Calculated properties

PdSbV (F-43m) (at a pressure of 2.5 GPa) was studied in HSE, where its magnetic moment equals 0.70 μB/atom.

CrF6Fe (R-3) was studied in GGA-PBEsol (remark: not the ground state), where its magnetic moment equals 0.98 μB/atom.

Within HSE06+D3(BJ), S6TiVZr (Cm) is found to have a magnetic moment of 0.11 μB/atom.

Within r²SCAN, FePt4Rh (Amm2) is found to have a magnetic moment of 1.02 μB/atom.